Simulation summary

compound; space group; functional; volume [A^3/atom]
Na3BaSr2AsSb2; Amm2; PET-MAD-S 1.6 (machine-learned potential); 31.5
Mg5Zn4Al4; I4/m; r2SCAN; 18.1
LLF; I41/a; WC; 11.6
Nb4SbSe8; F-43m; PET-MAD-S 1.6 (machine-learned potential); 23.6
Au4As4Se3S; P1; rev-vdW-DF2; 23.2
B2 CaHg; -; r2SCAN; 26.6
Be2Hg8Se6Te3S; C2; PBEsol; 27.5
Mn2Co8AlIn5; P2/m; r2SCAN; 13.8
Ag2AlGaTe4; P21; r2SCAN; 30.1
IST; C2/c; PBEsol; 28.5
CoCuAl2; Cmme; PBEsol; 12.1
Hg2Zn7CdS4Se6; Cm; PET-OMAD-S (machine-learned potential); 22.8